Calculations on SrCuF4 (I4/mcm) (temperature: 300) with Boltzmann equation in PET-OMat, on a structure that the potential relaxed and DFT didn't (remark: without scattering by spins) yield a lattice thermal conductivity along b at 300 K by the Boltzmann equation in a learned potential of 3.55 W/(m K) and a lattice thermal conductivity along c at 300 K by the Boltzmann equation in a learned potential of 3.72 W/(m K). Calculations on ZrTe4 (P4/mcc) (temperature: 300) with Boltzmann equation in PET-MAD, on a structure that the potential relaxed and DFT didn't (remark: without scattering by electrons; metallic, and in good metals electrons carry most of the heat; the lattice part leaves out scattering by electrons, so may be too high) yield a lattice thermal conductivity along b at 300 K by the Boltzmann equation in a learned potential of 3.46 W/(m K) and a lattice thermal conductivity along c at 300 K by the Boltzmann equation in a learned potential of 5.78 W/(m K).